Relaxed structures from a DFT study of As substituting for Si at the (114)[1-10] symmetric tilt grain boundary in C11b WSi2

They can include metastable forms and reference structures, such as a clean host or a free molecule. Learned potentials proposed many of the starting structures, and made any amorphous part.

A slab (1 As, 95 Si and 48 W atoms), relaxed in r2SCAN with the first 24 atoms held:
144
Lattice="6.8128 -5.9878 0 6.8128 5.9878 0 0 0 37.21" pbc="T T F"
Si 1.984 0.124 16.901
Si 6.526 0.124 16.901
Si 11.068 0.124 16.901
Si 6.538 -2.527 17.208
Si 4.267 3.461 17.208
Si 8.809 3.461 17.208
W 6.48 -5.102 17.763
W 4.209 0.886 17.763
W 8.751 0.886 17.763
Si 4.564 -1.54 18.155
Si 9.106 -1.54 18.155
Si 6.835 4.448 18.155
Si 7.688 -3.392 19.041
Si 5.416 2.596 19.041
Si 9.958 2.596 19.041
W 2.389 -0.975 19.374
W 6.931 -0.975 19.374
W 11.473 -0.975 19.374
Si 2.749 1.519 19.88
Si 7.291 1.519 19.88
Si 11.833 1.519 19.88
Si 4.812 -1.76 20.519
Si 9.355 -1.76 20.519
Si 7.083 4.228 20.519
As 7.091 0.619 5.041
Si 8.892 0.485 6.399
Si 6.476 -5.501 6.496
Si 4.153 0.452 6.529
W 6.448 0.782 7.446
W 1.924 0.788 7.527
W 11.058 0.83 7.542
Si 2.056 -1.697 7.939
Si 6.652 -1.67 7.918
Si 11.122 -1.653 7.925
Si 4.249 2.006 8.242
Si 6.519 -3.988 8.256
Si 8.786 1.898 8.303
W 4.286 -0.771 8.924
W 8.832 -0.751 8.925
W 6.563 5.219 8.912
Si 4.264 -3.304 9.298
Si 8.796 -3.309 9.293
Si 6.533 2.683 9.293
Si 2.015 0.066 9.892
Si 6.557 0.059 9.883
Si 11.109 0.069 9.893
W 6.544 -2.487 10.422
W 4.269 3.503 10.414
W 8.804 3.502 10.414
Si 6.543 -5.04 10.833
Si 4.27 0.945 10.831
Si 8.817 0.946 10.835
Si 6.54 4.35 11.35
Si 4.273 -1.639 11.353
Si 8.815 -1.637 11.35
W 8.811 -4.192 11.864
W 6.54 1.796 11.856
W 11.084 1.796 11.87
Si 1.997 -0.769 12.361
Si 6.541 -0.766 12.356
Si 11.081 -0.769 12.36
Si 6.541 -3.347 12.846
Si 4.27 2.643 12.842
Si 8.815 2.639 12.847
W 4.268 0.079 13.334
W 8.813 0.08 13.334
W 13.354 0.078 13.333
Si 4.27 -2.495 13.858
Si 8.81 -2.495 13.857
Si 6.539 3.492 13.856
Si 2.001 0.924 14.329
Si 6.542 0.923 14.327
Si 11.085 0.923 14.331
W 1.997 -1.629 14.84
W 6.54 -1.628 14.841
W 11.082 -1.629 14.84
Si 6.549 -4.224 15.323
Si 4.278 1.764 15.322
Si 8.819 1.763 15.323
Si 4.258 -0.766 15.773
Si 8.8 -0.766 15.773
Si 6.529 5.222 15.773
W 4.295 -3.345 16.299
W 8.838 -3.345 16.298
W 6.566 2.643 16.299
W 7.21 -5.22 20.923
W 4.938 0.768 20.922
W 9.481 0.768 20.923
Si 7.103 -2.66 21.407
Si 4.833 3.327 21.407
Si 9.375 3.327 21.407
Si 2.622 -0.077 21.881
Si 7.166 -0.077 21.88
Si 11.708 -0.077 21.881
W 4.87 -3.503 22.369
W 9.413 -3.504 22.368
W 7.141 2.485 22.366
Si 4.887 -0.915 22.92
Si 9.43 -0.914 22.921
Si 7.159 5.072 22.924
Si 7.147 -4.355 23.365
Si 4.877 1.633 23.364
Si 9.417 1.633 23.364
W 2.617 -1.787 23.861
W 7.161 -1.79 23.856
W 4.892 4.201 23.861
Si 2.609 0.773 24.375
Si 7.153 0.769 24.374
Si 11.697 0.773 24.376
Si 4.887 -2.642 24.847
Si 9.426 -2.642 24.846
Si 7.157 3.341 24.849
W 4.886 -0.067 25.348
W 9.426 -0.067 25.349
W 0.343 -0.064 25.355
Si 7.157 -3.493 25.872
Si 4.881 2.483 25.867
Si 9.432 2.483 25.867
Si 2.607 -0.921 26.371
Si 7.156 -0.898 26.392
Si 11.705 -0.921 26.372
W 2.619 1.641 26.808
W 11.696 1.641 26.809
W 7.157 1.651 26.801
Si 4.878 -1.787 27.297
Si 9.439 -1.788 27.298
Si 7.157 4.186 27.321
Si 7.157 -5.168 27.932
Si 4.92 0.832 27.933
Si 9.394 0.834 27.936
W 7.158 -2.611 28.258
W 4.871 3.374 28.296
W 9.444 3.376 28.297
Si 2.622 0.095 28.905
Si 11.692 0.101 28.911
Si 7.157 -0.067 29.057
Si 7.166 2.388 29.25
Si 4.986 -3.498 29.304
Si 9.333 -3.5 29.301
W 4.809 -1.039 29.629
W 9.507 -1.042 29.629
W 7.159 4.876 29.696
Si 2.585 -1.331 30.734
Si 11.733 -1.335 30.732

A slab (96 Si and 48 W atoms), relaxed in r2SCAN with the first 24 atoms held:
144
Lattice="6.8128 -5.9878 0 6.8128 5.9878 0 0 0 37.21" pbc="T T F"
Si 1.984 0.124 16.901
Si 6.526 0.124 16.901
Si 11.068 0.124 16.901
Si 6.538 -2.527 17.208
Si 4.267 3.461 17.208
Si 8.809 3.461 17.208
W 6.48 -5.102 17.763
W 4.209 0.886 17.763
W 8.751 0.886 17.763
Si 4.564 -1.54 18.155
Si 9.106 -1.54 18.155
Si 6.835 4.448 18.155
Si 7.688 -3.392 19.041
Si 5.416 2.596 19.041
Si 9.958 2.596 19.041
W 2.389 -0.975 19.374
W 6.931 -0.975 19.374
W 11.473 -0.975 19.374
Si 2.749 1.519 19.88
Si 7.291 1.519 19.88
Si 11.833 1.519 19.88
Si 4.812 -1.76 20.519
Si 9.355 -1.76 20.519
Si 7.083 4.228 20.519
Si 7.083 1.241 5.181
Si 8.908 0.421 6.442
Si 6.572 -5.505 6.488
Si 4.284 0.462 6.527
W 2.022 0.782 7.513
W 6.57 0.788 7.5
W 11.126 0.792 7.516
Si 1.972 -1.686 7.929
Si 6.489 -1.703 7.926
Si 11.025 -1.668 7.918
Si 6.557 -4.027 8.273
Si 8.831 1.945 8.265
Si 4.29 1.979 8.273
W 4.266 -0.773 8.931
W 8.771 -0.745 8.903
W 6.535 5.231 8.919
Si 4.276 -3.313 9.289
Si 8.812 -3.305 9.281
Si 6.553 2.694 9.298
Si 6.526 0.041 9.917
Si 1.993 0.068 9.886
Si 11.076 0.068 9.883
W 6.551 -2.491 10.422
W 4.266 3.505 10.415
W 8.815 3.507 10.42
Si 6.541 -5.045 10.835
Si 4.264 0.946 10.832
Si 8.815 0.951 10.826
Si 4.273 -1.639 11.355
Si 8.812 -1.64 11.353
Si 6.542 4.352 11.351
W 8.814 -4.193 11.865
W 6.542 1.798 11.852
W 11.083 1.793 11.864
Si 2 -0.767 12.36
Si 6.542 -0.768 12.361
Si 11.083 -0.768 12.359
Si 6.541 -3.349 12.848
Si 4.269 2.642 12.844
Si 8.814 2.642 12.846
W 4.271 0.079 13.335
W 8.811 0.081 13.331
W 13.353 0.079 13.334
Si 4.269 -2.495 13.859
Si 8.81 -2.495 13.857
Si 6.54 3.494 13.856
Si 2.001 0.924 14.328
Si 6.542 0.923 14.329
Si 11.084 0.923 14.329
W 1.997 -1.629 14.839
W 6.54 -1.629 14.841
W 11.083 -1.629 14.839
Si 6.549 -4.225 15.323
Si 4.278 1.763 15.323
Si 8.82 1.763 15.323
Si 4.257 -0.766 15.773
Si 8.8 -0.766 15.772
Si 6.529 5.222 15.773
W 4.295 -3.345 16.298
W 8.838 -3.345 16.298
W 6.567 2.643 16.297
W 7.21 -5.22 20.923
W 4.938 0.768 20.923
W 9.481 0.768 20.923
Si 7.103 -2.66 21.407
Si 4.833 3.327 21.407
Si 9.375 3.327 21.407
Si 2.622 -0.077 21.881
Si 7.166 -0.077 21.88
Si 11.708 -0.077 21.881
W 4.87 -3.503 22.368
W 9.413 -3.504 22.368
W 7.141 2.485 22.366
Si 4.887 -0.914 22.92
Si 9.429 -0.914 22.921
Si 7.159 5.073 22.924
Si 7.147 -4.355 23.365
Si 4.877 1.633 23.364
Si 9.417 1.633 23.364
W 2.617 -1.787 23.861
W 7.161 -1.79 23.856
W 4.891 4.201 23.861
Si 2.609 0.773 24.375
Si 7.153 0.769 24.374
Si 11.697 0.773 24.376
Si 4.887 -2.641 24.846
Si 9.426 -2.642 24.846
Si 7.157 3.341 24.849
W 4.886 -0.066 25.348
W 9.426 -0.066 25.348
W 0.343 -0.064 25.355
Si 7.156 -3.492 25.872
Si 4.881 2.483 25.866
Si 9.431 2.483 25.867
Si 2.607 -0.92 26.371
Si 7.156 -0.898 26.392
Si 11.705 -0.92 26.372
W 2.619 1.642 26.808
W 11.696 1.641 26.808
W 7.157 1.652 26.801
Si 4.877 -1.787 27.297
Si 9.437 -1.788 27.297
Si 7.156 4.187 27.321
Si 7.157 -5.168 27.933
Si 4.92 0.833 27.933
Si 9.394 0.834 27.936
W 7.157 -2.611 28.258
W 4.87 3.374 28.296
W 9.443 3.376 28.297
Si 2.623 0.096 28.905
Si 11.693 0.101 28.911
Si 7.158 -0.067 29.056
Si 4.982 -3.497 29.303
Si 9.329 -3.5 29.301
Si 7.158 2.389 29.25
W 4.811 -1.038 29.628
W 9.509 -1.042 29.628
W 7.16 4.877 29.696
Si 2.586 -1.331 30.734
Si 11.735 -1.336 30.732
